V₂Se [P4/nmm, no. 129], +1.6% uniaxial strain along [001] by LDA => density of states within about 0.2 eV of the Fermi energy 0.859 states/eV per atom
LiAgCu₄Ga₂S₈ [Amm2, no. 38], at 10 GPa by optPBE-vdW => average volume per atom 17.5 Å3/atom
TiW₂AlC₂ [P6₃/mmc, no. 194], +3% biaxial strain in the (0001) plane, other dimensions held by PBEsol => density of states within about 0.4 eV of the Fermi energy 0.461 states/eV per atom, strain energy per atom 37.71 meV atom⁻¹, ⟨σ∥⟩ (tension positive) 15.63 GPa
PbZnTe₂ [R3m, no. 160], +2% biaxial strain in the (0001) plane by HSE06+D3 => computed bandgap energy 0.97 eV
InAl₆P₇ [R3m, no. 160], -1% uniaxial strain along [11-20] by r²SCAN => conduction-band effective mass 0.34 m0
AgAu [Pmma, no. 51] by MACE-MPA-0 (machine-learned potential) => average volume per atom 18.0 Å3/atom
Co₆RhNi [Pmm2, no. 25] by LDA (VWN) => magnetization M 1.35 Bohr magnetons per atom
rock-salt TaC [Fm-3m] by r²SCAN => formation enthalpy -0.72 eV atom⁻¹; vs measured: formation enthalpy = -143.6 kJ/mol (298 K)
SBN50 [P2/m, no. 10], -1.2% biaxial strain in the (100) plane by BEEF-vdW => conduction-band effective mass 0.99 m0
KMgF3 [Pm-3m], on the lattice of KCdF3 by PBEsol+D3 => computed bandgap energy 5.38 eV
MoAl5 [P6322] by PBEsol => formation enthalpy -0.24 eV atom⁻¹
Mo₂Pd₃Au₃ [Pmmn, no. 59] by r²SCAN (remark: doubtful) => density of states within about 0.4 eV of the Fermi energy 0.781 states/eV per atom, spin polarization P close to the Fermi level 4.61 %, maximum local spin moment 1.953 Bohr magnetons
RbBrCl₂ [R3̄m, no. 166], +2% biaxial strain in the (0001) plane, other dimensions held by PET-OMAD-S (machine-learned potential) => strain energy per atom 2.078 meV atom⁻¹, ⟨σ∥⟩ (tension positive) 0.529 GPa
Bi₁₂HfO₂₀ [I23, no. 197] by PBEsol => average volume per atom 16.0 Å3/atom
Ru3Co2 [I4/mmm], -2.4% uniaxial strain along [001] by HSEsol => density of states within about 0.2 eV of the Fermi energy 0.587 states/eV per atom, spin polarization P close to the Fermi level -10.15 %, maximum local spin moment 2.165 Bohr magnetons
MoTlOCl₄ [C2, no. 5] by r²SCAN => maximum local spin moment 0.850 Bohr magnetons